Calculated properties

With r2SCAN+rVV10, we obtain for a (11-20)-oriented trigonal Al4P2AsSb surface in P3m1 (8.0 Å thin film) a surface formation energy of 0.8 J/m².
Calculations on a (1 1 0)-oriented monoclinic Pb4SnSe5 surface in C2/m (8.1 Å thin film) with HISS+SOC (remark: doubtful: it includes the strain energy of another functional's geometry) yield a surface formation energy of 0.3 J/m².
With optB88-vdW, we obtain for a (1 0 0)-oriented tetragonal CaCuAl surface in I4/mmm (6.5 Å thin film) (remark: doubtful) a density of states within about 0.2 eV of the Fermi energy of 0.383 states/eV per atom.
Calculations on Mg substituting for Zr in ZrS3 in P21/m (1 in 8) with r2SCAN0 (remark: doubtful) yield a calculated widest band gap in the vicinity of the Fermi level of 2.015 eV. Experimentally, undoped ZrS3 (ZrSe3 type, P21/m) has an optical gap of 2.08 eV (single crystal, indirect exciton gap, E perpendicular to b, optical absorption).
With HISS, we obtain for orthorhombic SrAgZn2In in Imm2 a calculated bandgap energy of 0.0 eV.
Calculations on monoclinic ordered Sn0.25Ge0.625Si0.125 in Pm with r2SCAN+SOC yield a density of states within about 0.4 eV of the Fermi energy of 0.049 states/eV per atom.
Calculations on tetragonal Fe7Ir in I4/mmm with HSE06 hybrid DFT (remark: doubtful: it includes the strain energy of another functional's geometry) yield a formation enthalpy of -0.1 eV/atom.
Calculations on tetragonal RbLi2F3 in I4/mmm with WC yield a volume per atom of 12 Å^3/atom.
With vdW-DF2, we obtain for orthorhombic RuSn3Pb5 in Amm2 a density of states within about 0.4 eV of the Fermi energy of 0.723 states/eV per atom.
Calculations on a Pb dopant on a Ge site (Pb_{Ge}) in wurtz-stannite Ag2CdGeS4 (sublattice concentration 1/4) with optB88-vdW (remark: doubtful: it includes the strain energy of another functional's geometry) yield a substitutional energy of 1.1 eV.
Calculations on a free-standing 2D crystal of tetragonal Cu2CrS4 in I-42m (layer count 2) with rVV10 yield a valence band maximum below the vacuum level of 5.5 eV.
With HSE06 hybrid DFT, we obtain for a (1 0 0)-oriented tetragonal ordered ZnS0.8Te0.2 surface in I-4 (17.4 Å thin film) a surface formation energy of 0.9 J/m².
Calculations on a B dopant on an O site (B_{O}) (6-fold site) in tetragonal BaNb4O6 in P4/mmm (sublattice concentration 1/24) with r2SCAN meta-GGA yield a lattice parameter a of 4.192 Å, a unit cell dimension c of 8.335 Å, a doped-site bond distance d_avg, averaged over the 2 nearest neighbours of 2.069 Å and a volume change per atom of 1.482 %.
Calculations on AmI2 in P21/c with MVS yield a magnetic moment per atom of 2.3 μB per atom.
Calculations on a Cd dopant on a Ni site (Cd_{Ni}) in rhombohedral Ba3NiO4 in R-3c (sublattice concentration 1/4) with HSE06 hybrid DFT yield a calculated widest band gap in the vicinity of the Fermi level of 3.407 eV, a calculated HOMO-LUMO energy gap ΔEHL of 3.407 eV, a cell spin magnetic moment of 6 μ_B and a highest spin magnetic moment among all atomic sites of 1.536 μ_B.
Calculations on Cu3Au-type PtCu3 with r2SCAN meta-GGA yield a lattice parameter a of 3.688 Å. Experimentally, it has a = 3.682 Å (ordered Cu3Au type).
With r2SCAN+rVV10, we obtain for a Sr dopant on a K site (Sr_{K}) in monoclinic KLaSiS4 in P2_1 (sublattice concentration 1/4) (remark: doubtful: it includes the strain energy of another functional's geometry) a substitutional energy of -0.1 eV.
Calculations on a neutral Nb vacancy (V_{Nb}) (site 6 of 6) in orthorhombic ordered NbAs0.25P0.75 in Pmm2 (vs. pure elements, 32 atoms/cell) with DFT (PBEsol) yield a ΔEf of 4.7 eV.
With DFT (PBEsol), we obtain for the (110) surface of NaBa2RuO6 in Fm-3m (8.7 Å film) a magnetic moment per atom of 0.1 μB per atom.
Calculations on a (10-10)-oriented rhombohedral NiGaF6 surface in R-3 (4.2 Å thin film) with HSE06 hybrid DFT yield a calculated bandgap energy of 3.4 eV.
Calculations on a Tl dopant on an Al site (Tl_{Al}) in cubic Ta3Al2C in P4_132 (sublattice concentration 1/16) with r2SCAN meta-GGA yield a substitutional energy of 2.1 eV.
Calculations on a Cl dopant on a S site (Cl_{S}) (site 7 of 10) in monoclinic Ta3NbMoS10 in Cm (sublattice concentration 1/30) with HSE06+D3(BJ) (remark: doubtful: the cell isn't fully relaxed) yield a substitutional energy of -0.6 eV.
Calculations on a (1 0 0)-oriented monoclinic Ba2CdB2O6 surface in C2/m (8.5 Å thin film) with r2SCAN meta-GGA yield a calculated minimum direct band gap of 3.159 eV.
With HSE06 hybrid DFT, we obtain for orthorhombic InAl2As3 in Pmn2_1 a calculated minimum direct band gap of 1.638 eV.